Calculated properties

Within PBEsol+DMFT at 600 K with a fixed double counting, paramagnetic, Mg2NiRh5B2 (space group P4/mbm, No. 127) (double counting: fixed, kelvin: 600) is found to have an electronic heat capacity coefficient γ by DMFT, per formula unit of 42.8 mJ/(mol K²).